crystal & symmetry & case & theory & remark & electron band mass [m₀] & experimental value \\
\hline
ScAlB$_{2}$O$_{6}$ & No. 148 & - & r2SCAN+rVV10 & - & 3.59 & - \\
chalcopyrite copper gallium sulfide & - & - & r2SCAN, without spin-orbit coupling, over all directions & - & 0.19 & electron mass 0.13 m_e (phase-shift-difference) \\
Al$_{2}$HgSe$_{2}$ & No. 166 & - & r2SCAN, over all directions & - & 0.34 & - \\
Zn$_{4}$SeS$_{3}$ & No. 160 & - & DFT (r2SCAN) & - & 0.19 & - \\
CdZrAs$_{2}$O$_{8}$ & No. 119 & - & r2SCAN+rVV10, without spin-orbit coupling, over all directions & - & 0.44 & - \\
tetragonal PbTiO3 & P4mm & - & HSE06 with spin-orbit coupling where it matters, over all directions & - & 1.01 & - \\
PrSbO$_{4}$ & No. 14 & - & HSE06 with spin-orbit coupling where it matters, over all directions & without spin-orbit coupling & 0.55 & - \\
HgMgO$_{2}$ & No. 166 & - & HSE06 with spin-orbit coupling where it matters, over all directions & - & 0.44 & - \\
Ba2SiS4 & Pnma & - & r2SCAN, without spin-orbit coupling, over all directions & - & 0.80 & - \\
wurtzite-stannite Cu2CdGeS4 & Pmn21 & - & r2SCAN+rVV10, without spin-orbit coupling, over all directions & - & 0.17 & - \\
Y$_{6}$TeO$_{12}$ & No. 148 & - & HSE06 with spin-orbit coupling where it matters, over all directions & - & 0.85 & - \\
TaCuO$_{3}$ & No. 63 & - & HSE06 with spin-orbit coupling where it matters, over all directions & - & 0.55 & - \\
hexagonal GaInO$_{3}$ & No. 194 & - & HSE06 with spin-orbit coupling where it matters, over all directions & - & 0.25 & - \\
Al$_{2}$InN$_{3}$ & No. 36 & - & r2SCAN, without spin-orbit coupling, over all directions & - & 0.28 & - \\
Al$_{3}$GaN$_{4}$ & No. 8 & - & HSE06 with spin-orbit coupling where it matters, over all directions & - & 0.29 & - \\
mullite-type Al$_{4}$Bi$_{2}$O$_{9}$ & - & - & HSE06 with spin-orbit coupling where it matters, over all directions & - & 0.65 & - \\
wurtzite ZnO & P63mc & - & r2SCAN, without spin-orbit coupling, over all directions & - & 0.21 & electron mass 0.28 m_e (hexagonal (C6v), single crystal) \\
chalcopyrite silver gallium telluride & - & - & r2SCAN+rVV10 & - & 0.09 & - \\
In$_{2}$Se$_{2}$S & No. 109 & carriers: electrons & HSE06 with spin-orbit coupling where it matters, over all directions & - & 0.25 & - \\
Ni$_{2}$LiNaI$_{2}$O$_{12}$ & No. 3 & - & r2SCAN+U+rVV10, without spin-orbit coupling, over all directions & - & 4.20 & - \\
cubic sodium tungstate & - & - & r2SCAN+rVV10 & - & 8.39 & - \\
ilmenite-type zinc metastannate & No. 148 & - & HSE06 with spin-orbit coupling where it matters, over all directions & - & 0.24 & - \\
CoY$_{3}$O$_{6}$ & No. 148 & - & r2SCAN+rVV10 & - & 6.78 & - \\
thortveitite-type cadmium pyrovanadate & - & - & HSE06 with spin-orbit coupling where it matters, over all directions & - & 1.64 & - \\
Au2SnO3 & P212121 & - & r2SCAN, without spin-orbit coupling, over all directions & - & 0.31 & - \\
Rb2Mo(O2)4 & P21/c & - & r2SCAN+rVV10 & - & 24.31 & - \\
strontium tetraborate (SrB$_{4}$O$_{7}$) & No. 31 & - & DFT (r2SCAN) & - & 1.53 & - \\
ditellurium pentoxide (Te$_{2}$O$_{5}$) & No. 4 & - & r2SCAN+rVV10 & - & 1.07 & - \\
PdZnLa$_{2}$O$_{6}$ & No. 14 & - & HSE06 with spin-orbit coupling where it matters, over all directions & - & 1.13 & - \\
ScLiS$_{2}$ & No. 166 & - & r2SCAN+rVV10 & - & 0.60 & - \\
AlCdCuTe$_{3}$ & No. 8 & - & r2SCAN+rVV10 & - & 0.14 & - \\
Li4Sr3Si2N6 & C2/m & - & r2SCAN+rVV10, without spin-orbit coupling, over all directions & - & 0.74 & - \\